Calculated properties

Q: What does binary-encounter-Bethe (BEB) theory on Hartree-Fock orbitals with an ωB97M-V threshold give for gaseous GaMe(dmae) (name: (2-dimethylaminoethoxo)(methyl)gallium) (remark: not checked against measurements)?
A: The total electron-impact ionization cross section at 8 eV is 0.368 Å², the total electron-impact ionization cross section at 10 eV is 0.770 Å², the total electron-impact ionization cross section at 12 eV is 1.35 Å², the total electron-impact ionization cross section at 15 eV is 2.76 Å², the total electron-impact ionization cross section at 20 eV is 6.57 Å² and the total electron-impact ionization cross section at 30 eV is 12.6 Å².

Task: estimate the binary-encounter-Bethe (BEB) theory on Hartree-Fock orbitals with an ωB97M-V threshold result for gaseous TaO(OH) (name: hydroxooxotantalum) (remark: not checked against measurements; Hartree-Fock's electronic state may differ from DFT's; spin-contaminated).
Answer: total electron-impact ionization cross section at 8 eV 0.0642 Å², total electron-impact ionization cross section at 10 eV 0.656 Å², total electron-impact ionization cross section at 12 eV 1.18 Å², total electron-impact ionization cross section at 15 eV 2.00 Å², total electron-impact ionization cross section at 20 eV 3.64 Å² and total electron-impact ionization cross section at 30 eV 5.82 Å²

Q: What does binary-encounter-Bethe (BEB) theory on Hartree-Fock orbitals with an ωB97M-V threshold give for gaseous Mo(iPrCp)2H2 (name: dihydridobis(isopropylcyclopentadienyl)molybdenum) (remark: not checked against measurements; Hartree-Fock's electronic state may differ from DFT's)?
A: The total electron-impact ionization cross section at 8 eV is 0.641 Å², the total electron-impact ionization cross section at 10 eV is 1.58 Å², the total electron-impact ionization cross section at 12 eV is 3.71 Å², the total electron-impact ionization cross section at 15 eV is 7.88 Å², the total electron-impact ionization cross section at 20 eV is 17.1 Å² and the total electron-impact ionization cross section at 30 eV is 30.6 Å².

Q: What does binary-encounter-Bethe (BEB) theory on Hartree-Fock orbitals with an ωB97M-V threshold give for gaseous SiH2(NCMe) (name: (acetonitrile)dihydridosilicon) (remark: not checked against measurements)?
A: The total electron-impact ionization cross section at 8 eV is 0.333 Å², the total electron-impact ionization cross section at 10 eV is 1.27 Å², the total electron-impact ionization cross section at 12 eV is 2.18 Å², the total electron-impact ionization cross section at 15 eV is 3.46 Å², the total electron-impact ionization cross section at 20 eV is 5.65 Å² and the total electron-impact ionization cross section at 30 eV is 8.69 Å².

Q: What does binary-encounter-Bethe (BEB) theory on Hartree-Fock orbitals with an ωB97M-V threshold give for gaseous AsH(NH2) (name: amidohydridoarsenic) (remark: not checked against measurements)?
A: The total electron-impact ionization cross section at 8 eV is 0.0654 Å², the total electron-impact ionization cross section at 10 eV is 0.395 Å², the total electron-impact ionization cross section at 12 eV is 0.877 Å², the total electron-impact ionization cross section at 15 eV is 1.87 Å², the total electron-impact ionization cross section at 20 eV is 3.42 Å² and the total electron-impact ionization cross section at 30 eV is 5.49 Å².

Task: estimate the binary-encounter-Bethe (BEB) theory on Hartree-Fock orbitals with an ωB97M-V threshold result for gaseous GeH2(NHMe2) (name: (dimethylamine)dihydridogermanium) (remark: not checked against measurements).
Answer: total electron-impact ionization cross section at 8 eV 0.118 Å², total electron-impact ionization cross section at 10 eV 0.957 Å², total electron-impact ionization cross section at 12 eV 1.89 Å², total electron-impact ionization cross section at 15 eV 3.38 Å², total electron-impact ionization cross section at 20 eV 6.03 Å² and total electron-impact ionization cross section at 30 eV 9.83 Å²

Q: What does binary-encounter-Bethe (BEB) theory on Hartree-Fock orbitals with an ωB97M-V threshold give for gaseous GeH2(py) (name: dihydrido(pyridine)germanium) (remark: not checked against measurements)?
A: The total electron-impact ionization cross section at 8 eV is 0.222 Å², the total electron-impact ionization cross section at 10 eV is 1.11 Å², the total electron-impact ionization cross section at 12 eV is 2.36 Å², the total electron-impact ionization cross section at 15 eV is 4.42 Å², the total electron-impact ionization cross section at 20 eV is 7.69 Å² and the total electron-impact ionization cross section at 30 eV is 12.5 Å².

Q: What does binary-encounter-Bethe (BEB) theory on Hartree-Fock orbitals with an ωB97M-V threshold give for gaseous SrI (name: strontium monoiodide) (remark: not checked against measurements)?
A: The total electron-impact ionization cross section at 8 eV is 1.89 Å², the total electron-impact ionization cross section at 10 eV is 3.26 Å², the total electron-impact ionization cross section at 12 eV is 5.34 Å², the total electron-impact ionization cross section at 15 eV is 7.71 Å², the total electron-impact ionization cross section at 20 eV is 10.0 Å² and the total electron-impact ionization cross section at 30 eV is 11.8 Å².

Task: estimate the binary-encounter-Bethe (BEB) theory on Hartree-Fock orbitals with an ωB97M-V threshold result for gaseous MoCpCl2 (name: dichloro(cyclopentadienyl)molybdenum) (remark: not checked against measurements; Hartree-Fock's electronic state may differ from DFT's).
Answer: total electron-impact ionization cross section at 8 eV 0.0312 Å², total electron-impact ionization cross section at 10 eV 0.238 Å², total electron-impact ionization cross section at 12 eV 0.960 Å², total electron-impact ionization cross section at 15 eV 3.50 Å², total electron-impact ionization cross section at 20 eV 8.03 Å² and total electron-impact ionization cross section at 30 eV 14.4 Å²

Q: What does binary-encounter-Bethe (BEB) theory on Hartree-Fock orbitals with an ωB97M-V threshold give for gaseous Si(OEt) (name: ethoxosilicon) (remark: not checked against measurements)?
A: The total electron-impact ionization cross section at 8 eV is 0.470 Å², the total electron-impact ionization cross section at 10 eV is 1.01 Å², the total electron-impact ionization cross section at 12 eV is 1.51 Å², the total electron-impact ionization cross section at 15 eV is 2.53 Å², the total electron-impact ionization cross section at 20 eV is 4.64 Å² and the total electron-impact ionization cross section at 30 eV is 7.69 Å².

Task: estimate the binary-encounter-Bethe (BEB) theory on Hartree-Fock orbitals with an ωB97M-V threshold result for gaseous AlH(NMe2) (name: (dimethylamido)hydridoaluminium) (remark: not checked against measurements).
Answer: total electron-impact ionization cross section at 8 eV 0.138 Å², total electron-impact ionization cross section at 10 eV 0.672 Å², total electron-impact ionization cross section at 12 eV 1.34 Å², total electron-impact ionization cross section at 15 eV 2.57 Å², total electron-impact ionization cross section at 20 eV 5.10 Å² and total electron-impact ionization cross section at 30 eV 8.58 Å²

Task: estimate the binary-encounter-Bethe (BEB) theory on Hartree-Fock orbitals with an ωB97M-V threshold result for gaseous Pt(cod) (name: (1,5-cyclooctadiene)platinum) (remark: not checked against measurements; Hartree-Fock's electronic state may differ from DFT's).
Answer: total electron-impact ionization cross section at 8 eV 0.118 Å², total electron-impact ionization cross section at 10 eV 0.805 Å², total electron-impact ionization cross section at 12 eV 2.42 Å², total electron-impact ionization cross section at 15 eV 5.45 Å², total electron-impact ionization cross section at 20 eV 11.1 Å² and total electron-impact ionization cross section at 30 eV 19.2 Å²

Q: What does binary-encounter-Bethe (BEB) theory on Hartree-Fock orbitals with an ωB97M-V threshold give for gaseous Ga(allyl) (name: (allyl)gallium) (remark: not checked against measurements)?
A: The total electron-impact ionization cross section at 8 eV is 0.0306 Å², the total electron-impact ionization cross section at 10 eV is 0.827 Å², the total electron-impact ionization cross section at 12 eV is 1.75 Å², the total electron-impact ionization cross section at 15 eV is 2.99 Å², the total electron-impact ionization cross section at 20 eV is 5.30 Å² and the total electron-impact ionization cross section at 30 eV is 8.41 Å².

Task: estimate the binary-encounter-Bethe (BEB) theory on Hartree-Fock orbitals with an ωB97M-V threshold result for gaseous WCpH2 (name: (cyclopentadienyl)dihydridotungsten) (remark: not checked against measurements; Hartree-Fock's electronic state may differ from DFT's; a ground state's spin is unsure).
Answer: total electron-impact ionization cross section at 8 eV 0.0727 Å², total electron-impact ionization cross section at 10 eV 0.400 Å², total electron-impact ionization cross section at 12 eV 1.49 Å², total electron-impact ionization cross section at 15 eV 3.57 Å², total electron-impact ionization cross section at 20 eV 7.08 Å² and total electron-impact ionization cross section at 30 eV 12.0 Å²

Task: estimate the binary-encounter-Bethe (BEB) theory on Hartree-Fock orbitals with an ωB97M-V threshold result for gaseous PtMe3 (name: trimethylplatinum) (remark: not checked against measurements; Hartree-Fock's electronic state may differ from DFT's).
Answer: total electron-impact ionization cross section at 8 eV 0.0488 Å², total electron-impact ionization cross section at 10 eV 0.278 Å², total electron-impact ionization cross section at 12 eV 0.754 Å², total electron-impact ionization cross section at 15 eV 2.15 Å², total electron-impact ionization cross section at 20 eV 5.62 Å² and total electron-impact ionization cross section at 30 eV 10.4 Å²

Task: estimate the binary-encounter-Bethe (BEB) theory on Hartree-Fock orbitals with an ωB97M-V threshold result for gaseous Ag(C2H4) (name: (ethylene)silver) (remark: not checked against measurements; Hartree-Fock's electronic state may differ from DFT's).
Answer: total electron-impact ionization cross section at 8 eV 0.726 Å², total electron-impact ionization cross section at 10 eV 1.39 Å², total electron-impact ionization cross section at 12 eV 1.96 Å², total electron-impact ionization cross section at 15 eV 2.98 Å², total electron-impact ionization cross section at 20 eV 5.02 Å² and total electron-impact ionization cross section at 30 eV 7.89 Å²